Simulation summary

## orthorhombic Li6SrCa6 (space group Immm)
r2SCAN results
formation energy: 0.02 eV atom⁻¹

## Ga2BiSb (space group I-42d)
r²SCAN+rVV10 results
hyperbolic bandwidth: 0.00 eV
chroma: 5
lightness in CIE L*a*b* colour space: 70
a* value: 5
b* color value (+ yellow, − blue): 1
solar absorptance αs (flat surface): 55 %

## monoclinic Cs2Cr3Hf4Si3O24 (space group C2)
HSE06 results
calculated smallest direct gap: 2.77 eV

## Pa2TlC (space group R-3m)
r2SCAN results
B0: 86 GPa

## rhombohedral CuCoO2 (space group R-3m), temperature: 300
Boltzmann equation in PET-MAD, on a structure that the potential relaxed and DFT didn't results
proportion of lattice thermal conductivity due to interband phonon tunnelling at 300 K (Boltzmann transport, machine-learned interatomic potential): 0.14 %
4ph share of the total scattering rate of heat-carrying phonons at 300 K (phonon BTE with an ML potential): 10.1 %
thermal-conductivity-weighted median phonon mean free path at 300 K from the BTE with a machine-learning interatomic potential: 138.9 nm
κL along a at 300 K (MLIP, BTE): 100.94 W/mK
phononic thermal conductivity κph parallel to the crystallographic b axis at 300 K from the BTE with a machine learning potential (MLP): 100.94 W/mK
lattice thermal conductivity along the c axis at 300 K (BTE, MLIP): 108.61 W/mK

## rhombohedral V2CH (space group R-3m)
r2SCAN results
volume: 8.4 Å³/atom

## monoclinic CuMgInTe3 (space group Cm)
r²SCAN+rVV10 results
formation energy: -0.54 eV atom⁻¹

## InO (space group I4/mmm)
strained cells' stresses (r²SCAN) results
longitudinal modulus M passed to AMSET: 133 GPa

## monoclinic PbBi3 (space group C2/m)
r²SCAN+rVV10 results
modulus of rigidity (G): 12 GPa
E-modulus: 31 GPa

## tetragonal Rb2Zn5O6 (space group P-4m2)
HSE06 results
calculated smallest direct gap: 2.45 eV
calculated density: 5.14 g cm⁻³
E_compound − E_competing phases: 112 meV per atom

## tetragonal Rb2MgSnTe4 (space group I-42m), temperature: 300
HSE06 results
HSE06 κph(300 K) along the crystallographic c axis from the Peierls–Boltzmann equation: 1.36 W/mK

## tetragonal Ni4Be2GeSi (space group P4/mmm)
r2SCAN results
B0: 203 GPa

## tetragonal HfWCo2Si2 (space group P-4m2), temperature: 300
Boltzmann equation in r²SCAN results
average lattice thermal conductivity at 300 K (r2SCAN): 22.7 W/mK
κ_lat along the lowest-conductivity axis (T = 300 K, BTE, r²SCAN): 20.27 W/mK
ratio of maximum to minimum directional lattice thermal conductivity at 300 K from the Boltzmann transport equation with the r2SCAN functional: 1.18
average phonon linewidth-to-frequency ratio at 300 K from the Boltzmann transport equation with r2SCAN: 0.41 %
wave-like tunneling fraction of the lattice thermal conductivity at 300 K from the Boltzmann transport equation with r2SCAN: 0.30 %

## LiMg2GeP3 (space group Cc)
TASK results
calculated TASK lowest direct band gap minus fundamental band gap: 0.13 eV

## tetragonal Be3Zr2O7 (space group P-421m)
HSE06 results
calculated energy band gap: 5.37 eV

## orthorhombic KLiCdTe2 (space group Pnma), temperature: 300, mass of: Li, mass: 63.5
Boltzmann equation in PET-MAD, on a structure that the potential relaxed and DFT didn't, with Li's mass set to 63.5 results
wave-like tunneling fraction of κL at 300 K from the Boltzmann transport equation with a machine learning potential and one element's atomic mass altered: 25.95 %
relative contribution of four-phonon processes to the scattering of heat-carrying modes at 300 K, from the Boltzmann transport equation with a machine-learned potential and one element's atomic mass modified: 14.2 %
phonon mean free path at 50% cumulative lattice thermal conductivity at 300 K (BTE, machine-learning potential, one element's mass changed): 5.4 nm
lattice thermal conductivity along the a axis at 300 K from the Boltzmann transport equation using a machine learning interatomic potential, with the mass of one element altered: 0.39 W/mK
BTE-calculated LTC along the b axis at 300 K using a machine-learned force field with one element assigned a different mass: 0.67 W/mK
phonon thermal conductivity in the c direction at 300 K from the Boltzmann transport equation using a machine-learned interatomic potential, with one element's mass altered: 0.46 W/mK